Simulation summary

Sc<sub>2</sub>CoP [P2<sub>1</sub>/m, monoclinic] by DFT (r2SCAN) -> formation energy per atom -0.90 eV/atom
Ba<sub>4</sub>SnAt<sub>4</sub> [C2/m, monoclinic] by r2SCAN+rVV10 -> formation energy per atom -1.48 eV/atom
CaInSb [Cmcm, orthorhombic] by r2SCAN+rVV10 -> formation energy per atom -0.79 eV/atom
Ba<sub>4</sub>GaN [C2/m, monoclinic] by r2SCAN+rVV10 -> formation energy per atom -0.46 eV/atom
NaAgRuCl<sub>6</sub> [P-31c, trigonal] by DFT (r2SCAN) -> formation energy per atom -1.01 eV/atom
Ca2BiSnO6 [R3] by DFT (r2SCAN) -> formation energy per atom -2.19 eV/atom
BaMgPt2Ga [I-4m2] by DFT (r2SCAN) -> formation energy per atom -0.85 eV/atom
TaFe<sub>4</sub>Ru [F-43m, cubic] by DFT (r2SCAN) -> formation energy per atom -0.06 eV/atom
TlSb2Cl7 [P-1] by r2SCAN+rVV10 -> formation energy per atom -1.13 eV/atom
MgSb<sub>2</sub>Se<sub>4</sub> [C2/m, monoclinic] by r2SCAN+rVV10 -> formation energy per atom -0.55 eV/atom
CaAs<sub>2</sub> [Cmcm, orthorhombic] by DFT (r2SCAN) -> formation energy per atom -0.80 eV/atom
K<sub>2</sub>HfBr<sub>2</sub>Cl<sub>4</sub> [C2/m, monoclinic] by r2SCAN+rVV10 -> formation energy per atom -2.15 eV/atom
Cs<sub>2</sub>PuI<sub>4</sub>Br<sub>2</sub> [C2/m, monoclinic] by r2SCAN+U -> formation energy per atom -1.61 eV/atom
SrMg14NiO16 [P4/mmm] by r2SCAN+U -> formation energy per atom -2.84 eV/atom
TcBr<sub>2</sub> [C2/m, monoclinic] by r2SCAN+rVV10 -> formation energy per atom -0.45 eV/atom
Y<sub>5</sub>In<sub>4</sub> [P6<sub>3</sub>/mcm, hexagonal] by DFT (r2SCAN) -> formation energy per atom -0.58 eV/atom